When Sc4MgZn3Sn4 [Imm2] is calculated with PET-OMAD-S (machine-learned potential), the formation energy is -0.47 eV/atom.
We ran PBEsol on silver indium ditelluride [I-42m, no. 121] (+0.5% equibiaxial strain in (110)) and found that its theoretical smallest direct gap is 1.032 eV. Experimentally, unstrained AgInTe2 (I-42d) has a smallest direct gap of 1.12 eV (300 K, absorption).
When ScZrRhCu [F-43m, no. 216] (+0.75% equibiaxial strain in (001)) is calculated with PBEsol+DMFT, the theoretical band gap is 0.00 eV.
When Mn$_{2}$IrIn [F-43m, no. 216] is calculated with PET-OMat-S (machine-learned potential) (remark: not the ground state), the lowest optical phonon at the zone centre (negative if imaginary) is 126.3 cm⁻¹.
We ran PET-OMAD-S (machine-learned potential) on α-aluminium hydride and found that its elastic constant C44 is 14.18 GPa, its Poisson's ratio (Hill average) is 0.240, its longitudinal speed of sound in a polycrystal is 6.359 km/s, its transverse speed of sound in a polycrystal is 3.720 km/s and its elastic Debye temperature is 613.0 K.
We ran BLYP on VNb3 [P4/mmm] and found that its density of states within about 0.2 eV of the Fermi level is 1.822 states/eV per atom and its mean Fermi velocity is 3.806 10⁵ m/s.
We ran PBEsol on ZrTe2 [P21/m] and found that its volume is 27.9 Å³/atom.
When ordered Sc$_{0.25}$Ga$_{0.5}$Al$_{0.25}$N [Cmmm, no. 65] (+2% equibiaxial strain in (010)) is calculated with PET-MAD-S 1.6 (machine-learned potential), the volume is 9.8 Å³/atom.
We ran v2-sregTM on In$_{2}$SnTe$_{5}$ [P1, no. 1] and found that its theoretical band gap is 0.78 eV.
We ran r²SCAN on RbK2I3 [P-3m1] and found that its lowest optical phonon at the zone centre (negative if imaginary) is 41.39 cm⁻¹.
When Zr$_{4}$AgCu [P4/mmm, no. 123] is calculated with HSE06 (remark: without LO-TO splitting), the highest zone-center phonon is 211 cm-1.
When SrLa2SnO6 [R-3] (-4.5% uniaxial strain along [11-20], other dimensions held) is calculated with DD-RSH-CAM, the theoretical band gap is 6.92 eV.
When NaRa$_{2}$O$_{6}$Br [Fm-3m, no. 225] is calculated with HSE06, the lattice constant a is 8.342 Å, the density is 7.449 g/cm³, the mean distance to the nearest neighbour is 2.080 Å, the shortest distance from O to its first shell of neighbours is 1.783 Å and the longest distance from O to its first shell of neighbours is 1.783 Å.
We ran PET-OMAD-S (machine-learned potential) on Pb$_{7}$STe$_{6}$ [R-3m, no. 166] (remark: without LO-TO splitting) and found that its highest zone-center phonon is 181 cm-1.
We ran SCAN0 on Cs2TlCl3 [Immm] (-0.75% biaxial strain in the (001) plane) and found that its theoretical smallest direct gap is 6.057 eV.
When PbSi$_{2}$CGe$_{2}$ [P3m1, no. 156] (+1% equibiaxial strain in (11-20)) is calculated with WC, the density of states within about 0.2 eV of the Fermi level is 0.063 states/eV per atom, the energy relative to the unstrained cell is 2.235 meV/atom and the mean in-plane stress, positive in tension is 1.667 GPa.